crystal; space group; theory; formation energy from the elements [eV per atom]
IrCu; R-3m, no. 166; r2SCAN; 0.09